Simulation summary

formula & symmetry & case & functional & remark & result & experimental value \\
\hline
a-ZrO$_{2}$ with a La$_{3}$Ir metal gate & - & - & r2SCAN with HSE06 band edges & a learned potential made the glass; doubtful & p-type Schottky barrier 4.33 eV & - \\
Pnma Ca2Ge(001) on P41212 SiO2(001) & - & - & r2SCAN+rVV10 with HSE06 band edges & - & valence band offset of the film with respect to the substrate 5.46 eV; conduction band offset of the film with respect to the substrate -1.40 eV & - \\
Fm-3m BaO(100) on Pnma Sr2Sn(001) & - & - & r2SCAN+rVV10 with HSE06 band edges & - & valence band offset of the film with respect to the substrate -3.23 eV; conduction band offset of the film with respect to the substrate -0.534 eV & - \\
Re/Cd$_{2}$SeTe(001) Schottky junction & - & - & r²SCAN & - & specific interface energy γ$_{i}$ 1.49 J m-2 & - \\
BaGe & Cmcm & partner: GaN(10-10) & r2SCAN+rVV10 & - & interfacial adhesion work with GaN(10$\bar{1}$0) computed using r2SCAN+rVV10 1.47 J m-2; wetting ratio W$_{ad}$/2γ with GaN(10$\bar{1}$0) (r²SCAN+rVV10) 1.88; r2SCAN+rVV10 interface energy with GaN(10$\bar{1}$0) 1.01 J m-2 & - \\
P63/mmc Hf(0001) on P63mc GaN(11-20), fit 4 & - & - & r2SCAN+rVV10 with HSE06 band edges & this method failed a lab check: a barrier's change between two metals on one substrate & n-type Schottky barrier 0.558 eV; p-type Schottky barrier 2.64 eV & - \\
In$_{0.25}$Al$_{0.75}$As/Al$_{0.0625}$Ga$_{0.9375}$As$_{0.1875}$Sb$_{0.8125}$ heterostructure on a (001) In$_{0.375}$Al$_{0.625}$As substrate & - & - & HSE06 + SOC & - & conduction band offset of the second layer with respect to the first layer 0.0126 eV; valence band offset of the first layer with respect to the second layer -1.14 eV; calculated E$_{g}$(first layer) 1.85 eV; calculated E$_{g}$(second layer) 0.726 eV & - \\
TaW4 & C2/m & - & r²SCAN & - & E$_{form}$ -0.07 eV per atom & - \\
SrBeSi2N4 & P-62c & - & HSE & - & calculated direct gap E$_{g}$^dir 4.21 eV; calculated energy gap including spin-orbit interaction 4.20 eV & - \\
cubic RbBr(100)/rhombohedral IrF$_{3}$(10$\bar{1}$4), coincidence cell 2 & - & - & r2SCAN+rVV10 & - & W$_{sep}$ 1.15 J m-2; shortest film–substrate distance 2.45 Å; potential step due to the interface dipole -3.48 eV & - \\
trigonal MgBr$_{2}$(0001)/tetragonal Ga$_{2}$Te$_{5}$(100) & - & - & r2SCAN+rVV10 & - & W$_{sep}$ 0.142 J m-2; shortest film–substrate distance 3.83 Å; potential step due to the interface dipole -0.0711 eV & - \\
Fm-3m Al(111) on I41/amd SrCu2O2(100) & - & - & r2SCAN+rVV10 & this method failed a lab check: work of separation & W$_{sep}$ 1.76 J m-2 & - \\
Fm-3m NdTe(100) on Pmc21 AlGaN2(010) [wurtzite (10-10)] & - & - & r2SCAN+rVV10 & - & shortest film–substrate distance 2.43 Å; potential step due to the interface dipole -1.03 eV & - \\
cementite-type Pd$_{3}$P & - & - & r²SCAN & - & density 9.92 g/cm3; E$_{compound}$ − E$_{competing}$ phases -44 meV atom⁻¹; atomization energy per atom 4.43 eV per atom; DOS at E$_{F}$ 0.32 per eV per atom & density 10.275 g/cm³ (x-ray) \\
P63/mmc YSF(10-10) on F-43m SiGe(110) & - & - & r2SCAN+rVV10 & - & W$_{sep}$ 0.988 J m-2; shortest film–substrate distance 2.18 Å; potential step due to the interface dipole -0.309 eV & - \\
CaSnO$_{3}$/AgNbO$_{3}$ heterostructure on a (001) SrTiO$_{3}$ substrate & - & - & a dielectric-dependent hybrid + SOC & this method failed a lab check: barrier for electrons & conduction band offset of the second layer with respect to the first layer -1.36 eV & - \\
Ho$_{2}$PtAl$_{3}$ & R$\bar{3}$m & - & r²SCAN & - & E$_{form}$ -0.88 eV per atom & - \\
rock-salt KF(100) on tetragonal AcOCl(001) & - & - & r2SCAN+rVV10 with HSE06 band edges & - & valence band offset of the film with respect to the substrate -1.94 eV; conduction band offset of the film with respect to the substrate 0.772 eV & - \\
Mg2TaIr2 & I4/mmm & (001) surface & r²SCAN & - & WF 3.37 eV & - \\
1L-ZnPS$_{3}$/1L-MoS$_{2}$ & - & - & r2SCAN+rVV10 & - & interlayer binding energy per unit area 16.0 meV/Å^2; interlayer spacing 3.41 Å; interface dipole barrier -0.0973 eV & - \\
LaYO$_{3}$/BiLuO$_{3}$ heterostructure on a (001) LaYO$_{3}$ substrate & - & - & a dielectric-dependent hybrid + SOC & - & valence band offset of the first layer with respect to the second layer -0.817 eV; calculated E$_{g}$(first layer) 6.86 eV; calculated E$_{g}$(second layer) 3.57 eV & - \\
orthorhombic Sb$_{2}$Se$_{3}$(100) on cubic MgSe(100) & - & - & r2SCAN+rVV10 with HSE06 band edges & - & valence band offset of the film with respect to the substrate 0.0749 eV; conduction band offset of the film with respect to the substrate -1.12 eV & - \\
L21 Co$_{2}$FeAl(110) on a tetragonal ZnF$_{2}$(100) substrate & - & - & r2SCAN+rVV10 with HSE06 band edges & this method failed a lab check: a barrier's change between two metals on one substrate & n-type Schottky barrier 2.09 eV; p-type Schottky barrier 4.06 eV & - \\
Fm-3m Na2O(111) on Fm-3m Li2S(111), fit 2 & - & - & r2SCAN+rVV10 with HSE06 band edges & - & valence band offset of the film with respect to the substrate 0.196 eV; conduction band offset of the film with respect to the substrate -0.536 eV & - \\
β-Ga$_{2}$O$_{3}$/β-AlGaO$_{3}$ heterostructure on a (010) β-AlGaO$_{3}$ substrate & - & - & a dielectric-dependent hybrid + SOC & this method failed a lab check: barrier for holes & valence band offset of the first layer with respect to the second layer 0.0182 eV & - \\
tetragonal MoO$_{2}$(101)/fcc Pd(111) & - & - & r2SCAN+rVV10 & - & W$_{sep}$ 2.73 J m-2; shortest film–substrate distance 2.16 Å & - \\
fluorite-type NiSi$_{2}$(110)/cubic BaSnO$_{3}$(100) & - & - & r2SCAN+rVV10 & - & shortest film–substrate distance 1.69 Å; potential step due to the interface dipole 0.410 eV & - \\
P-3m1 MgO2H2(0001) on Fm-3m Ar(111) & - & - & r2SCAN+rVV10 & - & W$_{sep}$ 0.125 J m-2; shortest film–substrate distance 2.60 Å; potential step due to the interface dipole 0.00795 eV & - \\
V(110) on Al2O3(0001) (corundum structure) & - & - & r2SCAN+rVV10 with HSE06 band edges & - & n-type Schottky barrier 3.89 eV & - \\
Pnma PbCl2(001) on R-3m KLuS2(10-14), fit 2 & - & - & r2SCAN+rVV10 with HSE06 band edges & - & valence band offset of the film with respect to the substrate -1.89 eV; conduction band offset of the film with respect to the substrate -0.911 eV & - \\
half-Heusler VFeSb(110) on hexagonal InN(11$\bar{2}$0) & - & - & r2SCAN+rVV10 with HSE06 band edges & - & valence band offset of the film with respect to the substrate 0.699 eV; conduction band offset of the film with respect to the substrate 1.46 eV & - \\
PtSr on amorphous ZrO2 & - & - & r²SCAN & a learned potential made the glass; this method failed a lab check: effective work function on HfO₂ & Φ$_{m}$,eff 3.58 eV & - \\